DFT results

Formula & Functional & Remark & Result \\
\hline
hexagonal Ba4Ta2O9(10-12)/hexagonal AlN(10-10) interface, fit 3 & r2SCAN+rVV10 & - & work of separation (WoS) 1.32 J/m^2; shortest film–substrate distance 1.77 Å; interfacial dipole shift -2.16 eV \\
rhombohedral PdCoO2(0001)/tetragonal InGaAs2(100) [zincblende (110)] interface, fit 4 & r2SCAN+rVV10 & this method failed a lab check: work of separation & work of separation (WoS) 3.07 J/m^2 \\
body-centered cubic Mo(110)/cubic Co2MnSi(110) interface & r2SCAN+rVV10 & - & work of separation (WoS) 5.00 J/m^2; shortest film–substrate distance 2.50 Å; Φ(Mo) − Φ(Co2MnSi) -0.207 eV \\
Bi3Te4 (2L) & r2SCAN+rVV10 & this method failed a lab check: work of separation & reversible work of separation per unit interface area 0.339 J/m^2 \\
orthorhombic perovskite YScO3(100)/cubic SrTiO3(110) interface & r2SCAN+rVV10 & - & work of separation (WoS) 2.82 J/m^2; shortest film–substrate distance 1.98 Å; interfacial dipole shift -0.283 eV \\
orthorhombic Ba3P4(110)/B1 KF(100) interface & r2SCAN+rVV10 & - & work of separation (WoS) 0.296 J/m^2; shortest film–substrate distance 2.66 Å; interfacial dipole shift 1.17 eV \\
cubic AlP(100)/tetragonal Cu2CdSnS4(001) interface & r2SCAN+rVV10 & - & work of separation (WoS) 1.73 J/m^2; shortest film–substrate distance 2.25 Å; interfacial dipole shift 1.31 eV \\
hexagonal Ti(0001)/tetragonal BaNb7O9(001) interface, fit 2 & r2SCAN+rVV10 & - & work of separation (WoS) 2.65 J/m^2; shortest film–substrate distance 2.03 Å; Φ(Ti) − Φ(BaNb7O9) 1.67 eV \\
Nowotny–Juza LiZnP(110)/tetragonal CuInS2(110) interface & r2SCAN+rVV10 & - & work of separation (WoS) 1.42 J/m^2; shortest film–substrate distance 2.29 Å; interfacial dipole shift -0.817 eV \\
P63/mmc Al5C3N(0001) on F-43m InP(110) & r2SCAN+rVV10 & - & work of separation (WoS) 0.506 J/m^2; shortest film–substrate distance 2.50 Å; interfacial dipole shift -0.592 eV \\
GdFeO3-type SrRuO3(010)/tetragonal PrSF(001) interface & r2SCAN+rVV10 & this method failed a lab check: work of separation & work of separation (WoS) 1.99 J/m^2 \\
F-43m BeTe(110) on Fm-3m NaCl(110), fit 3 & r2SCAN+rVV10 & - & work of separation (WoS) 0.677 J/m^2; shortest film–substrate distance 2.16 Å; interfacial dipole shift 2.20 eV \\
bct In(101)/tetragonal Ti2N(111) interface & r2SCAN+rVV10 & - & work of separation (WoS) 2.44 J/m^2; shortest film–substrate distance 2.65 Å; Φ(In) − Φ(Ti2N) -0.375 eV \\
tetragonal Nd2O2Te(101)/orthorhombic CaSO4(100) interface & r2SCAN+rVV10 & - & work of separation (WoS) 0.489 J/m^2; shortest film–substrate distance 2.26 Å; interfacial dipole shift -0.786 eV \\
hexagonal TaSi2(0001)/hexagonal LaCu2(0001) interface & r2SCAN+rVV10 & - & work of separation (WoS) 3.80 J/m^2; shortest film–substrate distance 2.28 Å; Φ(TaSi2) − Φ(LaCu2) 0.0734 eV \\
orthorhombic YGe(001)/rhombohedral Sb2Te2Se(0001) interface & r2SCAN+rVV10 & this method failed a lab check: work of separation & work of separation (WoS) 0.737 J/m^2 \\